Simulation summary

According to SOGGA, ordered HgSe₀.₅S₀.₅ (space group Cm) has a polycrystalline transverse sound velocity of 1.341 km/s and a Debye temperature (elastic) of 150.6 K. At the WC level, Ga_In in Mg₃RhIn₃ (space group P6₃/mmc) (site fraction 1/12) (remark: doubtful: it includes the strain energy of another functional's geometry) shows a ΔE_sub of 0.05 eV.